Calculated properties

1. ScSnIO<sub>6</sub> (space group P312), +2.4% biaxial strain in the (0001) plane: GGA-PBEsol total energy per atom referenced to zero strain 11.61 meV per atom, mean in-plane normal stress in the tension-positive convention 5.477 GPa
2. Ag<sub>4</sub>S<sub>3</sub>O<sub>3</sub> (space group P1), -1% biaxial strain in the (100) plane: r²SCAN total energy per atom referenced to zero strain 0.837 meV per atom, mean in-plane normal stress in the tension-positive convention -0.768 GPa
3. antifluorite Ca<sub>2</sub>Si, +4.5% uniaxial strain along [001]: DFT-LDA total energy per atom referenced to zero strain 14.40 meV per atom, uniaxial stress σ (positive in tension) 3.616 GPa
4. Mg<sub>3</sub>TaN<sub>3</sub> (space group Cmcm), +1% biaxial strain in the (100) plane: r²SCAN total energy per atom referenced to zero strain 0.952 meV per atom, mean in-plane normal stress in the tension-positive convention 1.139 GPa
5. SnO (space group Pmn2<sub>1</sub>), +2% biaxial strain in the (001) plane: DFT-LDA (remark: doubtful: it relaxed to a cell whose proportions differ from the given one's by over 8%) total energy per atom referenced to zero strain 2.564 meV per atom, mean in-plane normal stress in the tension-positive convention 1.276 GPa
6. Ga<sub>2</sub>BAs<sub>3</sub> (space group I-4m2), +1.5% biaxial strain in the (001) plane: PET-MAD-S 1.6+D3(BJ) (machine-learned potential) total energy per atom referenced to zero strain 4.089 meV per atom, mean in-plane normal stress in the tension-positive convention 2.215 GPa
7. GaAl2P3 (space group Imm2), +2% uniaxial strain along [100], other dimensions held: GFN1-xTB (tight binding) total energy per atom referenced to zero strain 3.323 meV per atom, uniaxial stress σ (positive in tension) 2.412 GPa
8. NbAsP (space group C2/m), +3.6% shear strain between [001] and [010]: AM05 total energy per atom referenced to zero strain 7.412 meV per atom, τ<sub>shear</sub> 3.940 GPa
9. BiSbOS<sub>2</sub> (space group P4/nmm), +3% biaxial strain in the (001) plane, other dimensions held: SevenNet-l3i5+D3(BJ) (machine-learned potential) total energy per atom referenced to zero strain 23.30 meV per atom, mean in-plane normal stress in the tension-positive convention 5.691 GPa
10. MgCd3S4 (space group R3m), -4.5% biaxial strain in the (10-10) plane: GGA-PBEsol total energy per atom referenced to zero strain 24.54 meV per atom, mean in-plane normal stress in the tension-positive convention -3.558 GPa
11. RbScTe<sub>2</sub> (space group P6<sub>3</sub>/mmc), +1.6% biaxial strain in the (0001) plane, other dimensions held: MS2 total energy per atom referenced to zero strain 3.439 meV per atom, mean in-plane normal stress in the tension-positive convention 1.129 GPa
12. In<sub>2</sub>Ga<sub>3</sub>P<sub>2</sub>As<sub>3</sub> (space group Imm2), +2% biaxial strain in the (001) plane: GGA-PBEsol total energy per atom referenced to zero strain 5.749 meV per atom, mean in-plane normal stress in the tension-positive convention 1.898 GPa
13. Mg<sub>3</sub>MoP<sub>4</sub> (space group Pmn2<sub>1</sub>), +1% uniaxial strain along [100], other dimensions held: TM total energy per atom referenced to zero strain 0.529 meV per atom, uniaxial stress σ (positive in tension) 0.797 GPa
14. Hf<sub>3</sub>TiO<sub>8</sub> (space group C2/m), -0.8% biaxial strain in the (001) plane: r²SCAN total energy per atom referenced to zero strain 1.555 meV per atom, mean in-plane normal stress in the tension-positive convention -2.592 GPa
15. Au<sub>2</sub>AsPO<sub>8</sub> (space group C2), +3.6% uniaxial strain along [010]: PET-OMat-S (machine-learned potential) (remark: doubtful: it relaxed to a cell whose proportions differ from the given one's by over 8%) total energy per atom referenced to zero strain 0.345 meV per atom, uniaxial stress σ (positive in tension) 0.195 GPa
16. GaB<sub>3</sub>Sb<sub>2</sub>As<sub>2</sub> (space group Cm), +2% uniaxial strain along [010], other dimensions held: PET-OMAD-S (machine-learned potential) total energy per atom referenced to zero strain 3.646 meV per atom, uniaxial stress σ (positive in tension) 3.175 GPa
17. orthorhombic SnS (space group Pnma), -1% biaxial strain in the (100) plane: DFT-LDA total energy per atom referenced to zero strain 1.455 meV per atom, mean in-plane normal stress in the tension-positive convention -1.038 GPa
18. Lu<sub>2</sub>BiAsO<sub>8</sub> (space group C2), +2.4% biaxial strain in the (001) plane: PET-OMat-S (machine-learned potential) (remark: doubtful: the cells may differ in a second way, such as a distortion that only some of them made, so their differences needn't come from the stated change) total energy per atom referenced to zero strain 5.459 meV per atom, mean in-plane normal stress in the tension-positive convention 3.483 GPa
19. CdInGaSe<sub>2</sub>Te<sub>2</sub> (space group C2), -2.4% uniaxial strain along [001]: AM05 total energy per atom referenced to zero strain 1.599 meV per atom, uniaxial stress σ (positive in tension) -0.635 GPa
20. Sr<sub>2</sub>CdAsSb (space group Cmc2<sub>1</sub>), +1.5% biaxial strain in the (010) plane, other dimensions held: PET-OMat-S (machine-learned potential) total energy per atom referenced to zero strain 3.860 meV per atom, mean in-plane normal stress in the tension-positive convention 1.229 GPa
21. hexagonal perovskite BaNiO3, +1.5% biaxial strain in the (10-10) plane: r²SCAN total energy per atom referenced to zero strain 4.071 meV per atom, mean in-plane normal stress in the tension-positive convention 3.217 GPa
22. In<sub>2</sub>Te (space group C2/m), -3% biaxial strain in the (001) plane: DFT-LDA (remark: doubtful) total energy per atom referenced to zero strain 15.57 meV per atom, mean in-plane normal stress in the tension-positive convention -2.381 GPa
23. Cs<sub>2</sub>NaInI<sub>4</sub> (space group P2/m), +3% biaxial strain in the (001) plane, other dimensions held: GGA-PBEsol total energy per atom referenced to zero strain 6.529 meV per atom, mean in-plane normal stress in the tension-positive convention 0.720 GPa
24. GeTiO<sub>4</sub> (space group Cc), +2% biaxial strain in the (100) plane: SevenNet-0 (machine-learned potential) total energy per atom referenced to zero strain 1.356 meV per atom, mean in-plane normal stress in the tension-positive convention 0.685 GPa
25. InB<sub>3</sub>N<sub>4</sub> (space group Cm), +1% biaxial strain in the (001) plane, other dimensions held: SevenNet-l3i5 (machine-learned potential) total energy per atom referenced to zero strain 3.153 meV per atom, mean in-plane normal stress in the tension-positive convention 5.493 GPa
26. YAl2 (space group P6/mmm), +1% biaxial strain in the (0001) plane: GGA-PBEsol (remark: doubtful) total energy per atom referenced to zero strain 2.109 meV per atom
27. 6H-SiC, -1% biaxial strain in the (10-10) plane: r²SCAN total energy per atom referenced to zero strain 3.781 meV per atom, mean in-plane normal stress in the tension-positive convention -5.955 GPa
28. Sc2PbSnO6 (space group R3), +3% biaxial strain in the (0001) plane: optB88-vdW total energy per atom referenced to zero strain 20.39 meV per atom, mean in-plane normal stress in the tension-positive convention 8.302 GPa
29. Pb<sub>2</sub>CdS<sub>2</sub>Se (space group Cm), +1% biaxial strain in the (001) plane: r²SCAN total energy per atom referenced to zero strain 1.059 meV per atom, mean in-plane normal stress in the tension-positive convention 0.624 GPa
30. HgZnSTe (space group I2<sub>1</sub>2<sub>1</sub>2<sub>1</sub>), +0.75% uniaxial strain along [001]: r²SCAN total energy per atom referenced to zero strain 0.164 meV per atom, uniaxial stress σ (positive in tension) 0.261 GPa
31. CdLa<sub>3</sub>O (space group Pm-3m), +2% uniaxial strain along [110]: GGA-PBEsol total energy per atom referenced to zero strain 2.535 meV per atom, uniaxial stress σ (positive in tension) 1.671 GPa
32. Ca<sub>5</sub>Se<sub>4</sub>Te (space group I4/m), -3% biaxial strain in the (001) plane: r²SCAN+D3(BJ)-ATM total energy per atom referenced to zero strain 21.96 meV per atom, mean in-plane normal stress in the tension-positive convention -4.705 GPa